Calculations on Ca2HfVN4 in P2/m with r²SCAN+rVV10 (remark: doubtful: a missing or small moment may come from starting with too little spin, or none) yield an atomic volume of 11.8 Å³ per atom.
Calculations on ordered Zr$_{0.5}$Ti$_{0.5}$Te$_2$ in P2/m, #10 (under uniaxial strain of -3% in the [001] direction) with HSE06+D3(BJ) (remark: without LO-TO splitting) yield a highest phonon wavenumber at q = 0 (without LO–TO splitting) of 287 cm-1.
With r²SCAN, we obtain for ordered Rb$_{0.5}$Li$_{0.5}$Br in P4/nmm, #129 (remark: doubtful) a harmonic mean of the directional hole effective masses of 0.852 mₑ.
With GGA-PBEsol, we obtain for La2Co4Ge3As in Amm2 (on the lattice of La2Co4Sb3As) (remark: without LO-TO splitting) a highest phonon wavenumber at q = 0 (without LO–TO splitting) of 235 cm-1.